First-principles data

| formula | functional | remark | high-frequency dielectric constant ε∞ | static dielectric constant ε0 |
|---|---|---|---|---|
| amorphous Sn0.7Mg0.3O1.7 | r2SCAN+rVV10 | a learned potential made the glass | 3.94 | 14.1 |
| amorphous B0.61Si0.28Zr0.11O1.7 | r2SCAN+rVV10 | a learned potential made the glass | 2.38 | 4.70 |
| amorphous As0.08Sb0.18Te0.47Se0.27 | r2SCAN+rVV10 | a learned potential made the glass | 15.8 | 35.1 |
| amorphous Al56Hf33Si11 oxynitride with 50% N | r2SCAN+rVV10 | a learned potential made the glass | 4.28 | 14.1 |
| amorphous Al0.45Si0.3Y0.25O1.65 | r2SCAN+rVV10 | a learned potential made the glass | 2.87 | 9.28 |
| amorphous aluminum silicon oxynitride (Si/(Al+Si) = 0.35, N/(N+O) = 0.25) | r2SCAN+rVV10 | a learned potential made the glass | 3.00 | 7.96 |
| amorphous Hf0.78Ta0.22O2.11 | r2SCAN+rVV10 | a learned potential made the glass | 4.39 | 20.5 |
| amorphous Al0.4Si0.3Mg0.23P0.07O1.6 | r2SCAN+rVV10 | a learned potential made the glass | 2.58 | 7.10 |